Computed values

| compound | symmetry | system | method | result |
|---|---|---|---|---|
| Ta2AlC | P63/mmc | Sn on Ta's site | DFT-r2SCAN | local magnetic moment on Sn 0 μ_B; relaxation volume 6.1 Å^3; shortest Sn-Al interatomic distance 2.66 Å; shortest Sn-C interatomic distance 2.84 Å; shortest Sn-Ta interatomic distance 3.15 Å |
| Ti<sub>2</sub>AlN | P6<sub>3</sub>/mmc | Sn<sub>i</sub> diffusion | DFT-r2SCAN | Sn magnetic moment in the lowest-energy configuration 0 μ_B; relaxation volume in the lowest-energy state 16.1 Å^3; nearest tin-titanium separation in the lowest-energy state 2.82 Å; nearest tin-aluminum separation in the lowest-energy state 3.03 Å |